Computed values

PET-OMAD-S (machine-learned potential) predicts that Sr3Tl6AsP5 (space group Cm) has a V/N of 27.5 A^3/atom.